Calculated properties

r2SCAN+rVV10 run on HfNi4P2 (space group P42/mnm), (001) surface, 7.1 Å film finished: surface energy γ = 2.4 J/m2
vdW-DF3-opt2 run on β-cristobalite O2Si (space group I-42d, No. 122) finished: G_VRH = 29.27 GPa, aggregate Young's modulus Y (VRH) = 64.08 GPa, elastic stiffness coefficient c11 = 79.45 GPa, elastic stiffness coefficient c12 = -31.50 GPa, elastic stiffness coefficient c13 = 19.67 GPa, elastic stiffness coefficient c33 = 86.02 GPa; vs expt.: O2Si (amorphous): shear modulus 30 GPa (288 K, fibre), Young's modulus 73.1 GPa (293 K)
PBEsol run on Pd8CuIn2, (100) film, about 13 Å thick (on the ordered crystal's own axes) finished: density of states within about 0.2 eV of the Fermi energy = 0.597 states/eV per atom
HSE06 run on (001)-oriented AgScTe2 surface (space group P-42_1m, No. 113), 13.7 Å thick layer finished: calculated bandgap = 1.5 eV
PET-OMat-S (machine-learned potential) run on CoPtCu4 (space group P-3m1), (10-10) surface, 4.5 Å film finished: surface energy γ = 1.7 J/m2
HSE06 run on (0001)-oriented PdPt3 surface (space group P6_3/mmc, No. 194), 7.0 Å thick layer (remark: doubtful: it includes the strain energy of another functional's geometry) finished: surface energy γ = 1.4 J/m2
LDA run on ordered In0.25Al0.625Ga0.125Sb0.25As0.75 (space group Fmm2, No. 42) (remark: doubtful: it includes the strain energy of another functional's geometry) finished: excess enthalpy over a mechanical mixture of Pmm2 InAl3SbAs3 and Pmm2 InGa3SbAs3 = -2.473 meV per atom
HSE12 run on AsPd2Te (space group P2_1/c, No. 14) finished: density of states within about 0.4 eV of the Fermi energy = 0.343 states/eV per atom
PET-OMat-S (machine-learned potential) run on NiSiZr (space group Imm2, No. 44) finished: G_VRH = 96.98 GPa, aggregate Young's modulus Y (VRH) = 240.2 GPa, ν (Hill average) = 0.238, polycrystalline P-wave velocity = 6.583 km s⁻¹, transverse elastic wave velocity in the polycrystal = 3.858 km s⁻¹, elastic Debye temperature θ_D = 515.0 K
HSE06 run on (010)-oriented Al5SrZn2 surface (space group Immm, No. 71), 18.3 Å thick layer (remark: doubtful: it includes the strain energy of another functional's geometry) finished: surface energy γ = 0.9 J/m2
PBEsol run on C2La3Si2 (space group I4/mmm, No. 139) finished: density of states within about 0.2 eV of the Fermi energy = 0.703 states/eV per atom
HSE06 run on (010)-oriented ordered Ge0.5Si0.5O2 surface (space group Cmmm, No. 65), 15.3 Å thick layer finished: conduction band minimum below the vacuum level = 4.5 eV